quartz (SiO<sub>2</sub>) (No. 154), defect pair of copper at an interstitial site and a boron-on-silicon substitution, charge 0, C1 symmetry, local vibrational mode: the 3rd highest of 4, mostly of atoms other than the defect's B, in a phonon gap by PBEsol at r²SCAN's lattice (remark: its lab check passed, but had no case like this) => harmonic vibrational frequency 925 cm^-1
carbon-doped oxide (SiCOH) with two CH3 for every three Si (amorphous Si<sub>27</sub>C<sub>18</sub>O<sub>45</sub>H<sub>54</sub> model), reaction Si-CH3 + HBr → Si-Br + CH4 of one molecule with one Si-CH3 bond, before reaction, with the molecule sitting by one 1.85 Å bond taken as typical, where the attacked silicon bonds to 3 O and 1 C and the departing carbon to 3 H and 1 Si, making angles of 108°, 112° and 113° with the bond by r²SCAN+rVV10 (remark: the glass is a bond-switching model) => internuclear distance r between the attacked silicon and the leaving carbon 1.85 Å, Si–Br_mol distance at the attacked Si 3.90 Å, d(Br_molecule–H_transferred) 1.44 Å, separation between the departing carbon and the hydrogen being transferred 4.14 Å
the gas-phase silylation Ir(C2H4)2Cp + SiH4 → Ir(C2H4)2(SiH3) + CpH by ωB97X-D3(BJ) => length of the reacting Ir–C bond in the first reactant 2.19 Å, Mayer bond order of the first reactant's reacting iridium–carbon bond 1.98, q(Ir) (Hirshfeld, reactant 1) 0.20 e, length of the hydrogen–silicon bond that reacts in the second reactant 1.48 Å, Mayer bond order in reactant 2 of the H–Si bond involved in the reaction 0.96
reaction TaCp(CO)4* + H* → Ta(CO)4* + CpH* on Al-terminated Al3Ta(110) by r²SCAN+rVV10//rev-vdW-DF2 (remark: the same calculation in rev-vdW-DF2 missed its lab check; the surface itself rearranges; only an estimate, as no saddle converged) => activation energy E<sub>a</sub> (reference: reactants adsorbed separately) 2.17 eV
bare Ag(111), ordered monolayer of the phosphonic acid C18H39O3P (R-PO(OH)2 → RPO3H* + ½ H2, R = octadecyl), 3.97 molecules per nm², 2 per cell by BEEF-vdW on rev-vdW-DF2 geometries (remark: this kind of calculation missed its lab check; such changes were mostly too negative) => work-function modification Δϕ due to the coating -0.41 eV
perovskite SrTiO3 with 2 Nb for Ti and 1 Sr vacancy in 8 formula units, lowest arrangement found, stress-free, space group P2, pseudocubic axes a ≤ b ≤ c, single domain at 0 K and fixed strain by r²SCAN+rVV10 with PBEsol's Born charges and ε∞ (remark: this method missed its lab check; a very soft mode makes the permittivity uncertain along one axis; the cell is polar, so this may be a frozen ferroelectric's response; omits the quantum motion that keeps real SrTiO3 non-polar) => Tr(ε<sub>static</sub>)/3 262, static ε<sub>r</sub> (E ∥ a) 345, static ε<sub>r</sub> along b 360, static permittivity ε<sub>c</sub> 81.8
Sb (single atom) / free-standing 1L h-BN with one V_B by HSE06+rVV10 on r²SCAN+rVV10 geometries (remark: not checked against measurements; the top is a crossing of two electronic states; leaving the opening costs more) => energy barrier for passing through the monolayer from the landing site 6.55 eV
gas-phase ion-pair formation e⁻ + GaMe2(PH3) → GaMe(PH3)⁺ + CH3⁻ + e⁻ by PBE0-D3(BJ)//ωB97X-D3(BJ) (remark: not checked against measurements) => thermochemical threshold E<sub>th</sub>(0 K) 8.54 eV
aqueous [CrCl<sub>2</sub>(OH)<sub>2</sub>(H<sub>2</sub>O)<sub>2</sub>]⁻ ion, octahedral, spin multiplicity 4 by ωB97M-V/SMD//B3LYP-D4 with no outer waters => q<sub>IAO</sub>(Cr) 1.38 e, mean IAO charge of the coordinated chlorine atoms -0.69 e, mean net charge per inner-sphere water molecule in the intrinsic atomic orbital basis 0.11 e, mean IAO partial charge on the OH ligands -0.62 e, IAO charge on the most positive H 0.428 e, spin density condensed to the chromium atom 2.91
[Zn(C<sub>6</sub>H<sub>5</sub>O)(H<sub>2</sub>O)<sub>5</sub>]+ in aqueous media, octahedral, singlet, ligand bound by 1 phenolic O; ligand, in any protonation state: phenolate by B3LYP-D4/C-PCM with no outer waters => bond length from Zn to the ligand's phenolic O 1.983 Å, min. Zn–water bond length 2.150 Å, d<sub>max</sub>(Zn–OH2) 2.176 Å
regular Si-O bond near the a-ZrO<sub>2</sub>/a-SiO<sub>2</sub> interface, 1.4 Å into the amorphous SiO2 from interface 1, total charge 0, reaction: Si-O + H2 → Si-H + H-O by RPBE + transition-state theory with a kT/h prefactor (remark: one path at one site in one model; the products have a lower arrangement; not checked against measurements) => log10 of the backward rate constant in s⁻¹, including ZPE correction, at 125 °C 0.9, log10 of the backward rate constant in s⁻¹, including ZPE correction, at 400 °C 6.0
tetragonal (P42/nmc) HfO2 with Zr on 50% of the cation sites, stress-free, one quasi-random Hf16Zr16O64 cell by r²SCAN+rVV10 (remark: not checked against measurements) => Hill bulk modulus, B<sub>H</sub> 202 GPa, Hill-averaged shear modulus 76 GPa
a-Al<sub>2</sub>O<sub>3</sub> with an OH site density of 7.2 sites/nm², tricarbonyl(trimethylenemethane)ruthenium adsorbed, simulation cell cross-section 1.11 nm² by ωB97M-V//r²SCAN+rVV10 (remark: not checked against measurements; one patch of a glass that a learned potential made; the slab has a lower form) => molecular ΔE<sub>ads</sub> (negative for binding) -0.81 eV
an isolated pair of neutral N and Ni atoms, lowest electronic state found, relative to the separate atoms by scalar-relativistic r²SCAN (remark: not checked against measurements) => interatomic potential energy U(r) at r = 0.125 Å 9501.8 eV, interatomic potential energy U(r) at r = 0.15 Å 6876.2 eV, interatomic potential energy U(r) at r = 0.2 Å 3897.3 eV, interatomic potential energy U(r) at r = 0.25 Å 2401.7 eV, interatomic potential energy U(r) at r = 0.3 Å 1587.7 eV, interatomic potential energy U(r) at r = 0.35 Å 1105.2 eV
unimolecular decomposition NbOCl⁻ → Cl + NbO⁻ in vacuum by ωB97M-V//ωB97X-D3(BJ) (remark: not checked against measurements) => energy change on dissociation at 0 K 5.04 eV
polar Pca2₁ phase of Hf<sub>0.5</sub>Zr<sub>0.5</sub>O<sub>2</sub> with 6.25 cat.% Ge, uniform cation-plane-crossing switching path through Pbcm (oxygen crosses), (001) film, ε<sub>biax</sub> = -2%, one quasirandom Hf<sub>15</sub>Zr<sub>15</sub>Ge<sub>2</sub>O<sub>64</sub> cell by DFT (r2SCAN) (remark: not checked against measurements) => ferroelectric switching energy barrier 150.4 meV per formula unit, relative energy of the reversed state (initial state = 0, dopants not redistributed) 1.8 meV per formula unit, P<sub>sp</sub> (half the switching charge along c) 75.5 μC/cm2
wurtzite Al0.67Sc0.33N with Mg on 4.17% of the cation sites and Ti on 4.17% of the cation sites, stress-free, one quasi-random Al28Sc16Ti2Mg2N48 cell by DFT-PBEsol (remark: not checked against measurements) => unit-cell dimension a 3.294 Å, unit-cell parameter c 4.953 Å
polar orthorhombic (Pca21) ZrO2 with La on 6.25% of the cation sites and compensating vacancies on 1.56% of the O sites, (111) film at +1% biaxial strain, one quasi-random Zr30La2O63 cell by r²SCAN+rVV10 => ECN of La 6.6, average bond length l<sub>av</sub> of La 2.404 Å, ECN of Zr 6.5, average bond length l<sub>av</sub> of Zr 2.149 Å, ECN of O 3.3, average bond length l<sub>av</sub> of O 2.154 Å
aqueous-phase process H<sub>3</sub>PO<sub>4</sub> + Ga(OH)<sub>2</sub>(NH<sub>2</sub>)(H<sub>2</sub>O) → NH<sub>3</sub> + P(O)(OH)<sub>2</sub>(OGa(OH)<sub>2</sub>(H<sub>2</sub>O)), un-ionized molecules at 1 M in pure water, without explicit solvation by ωB97M-V/C-PCM//B3LYP-D4 (remark: checked against only a few measurements) => free-energy change ΔG from reactants to products at 25 °C -2.4 kJ/mol
CCCHO/Ru(10-15) by rev-vdW-DF2 (remark: this method missed its lab check) => ΔE<sub>f</sub> (vs. CH<sub>4</sub>(g), H<sub>2</sub>O(g), H<sub>2</sub>(g)) 2.99 eV
decomposition of adsorbed CH<sub>2</sub>CH to adsorbed CH<sub>2</sub> and adsorbed CH on the Pt(111) surface by harmonic transition-state theory on rev-vdW-DF2 (remark: this method missed its lab check on barriers) => log10 of the rate constant of the forward reaction in s⁻¹ at 200 °C -2.3, log10 of the rate constant of the forward reaction in s⁻¹ at 300 °C 0.5, log10 of the rate constant of the forward reaction in s⁻¹ at 400 °C 2.4, log10(k<sub>rev</sub>/s⁻¹) at 300 °C, per site at unit coverages -0.5
monoclinic HfO<sub>2</sub>, titanium at an interstitial site, charge +3, spin 1/2, about C1 symmetry, nucleus: Hf with 7 O at 2.02 to 2.27 Å and 1 Ti at 2.69 Å, 2.69 Å from the atom with the most spin by PBEsol on HSE06 geometries (remark: hardly checked against measurements for such a metal; the isotropic part lacks core polarization) => isotropic component of the ¹⁷⁷Hf hyperfine tensor -1.15 MHz, b(¹⁷⁷Hf) in A∥ = a + 2b 3.23 MHz
dimerized Si(100)-(2×1) with one terminal Si-H bond per dimer atom, etch step (*Si)2(*SiH)Si(OH) + H2O(g) → (*Si)(*SiH)Si(OH)2 + *SiH (H2O breaking the Si-Si back bond), supercell cross-section 1.18 nm² by r²SCAN+rVV10 => Si-O distance at the transition state (a bond that the reaction forms) 1.85 Å, Si-H distance at the transition state (a bond that the reaction forms) 2.02 Å, scissile O–H bond length in the transition structure 1.06 Å, TS bond distance of the Si–Si bond cleaved in the reaction 3.10 Å, lower bound on the wavenumber of the unstable (imaginary) mode at the TS 236 cm^-1
β-Ga<sub>2</sub>O<sub>3</sub> (No. 12), magnesium-on-gallium substitution, Wyckoff letter i, multiplicity 4, bonded to 6 O, mean bond length 2.00 Å by r²SCAN with HSE06 band edges + a polaron self-interaction correction (remark: such peaks were too low in GaN; this method missed its lab check on levels) => luminescence peak if a centre of charge 0 captures an electron radiatively 1.83 eV